## CrRh4Ga3 (R-3m, #166), neutral antisite gallium on the rhodium sublattice (8-fold site), 32 atoms per supercell
r²SCAN results
avg. 1NN radial relaxation around the defect (+ outward, − inward): 0.025 Å
maximum change in position of a host atom: 0.155 Å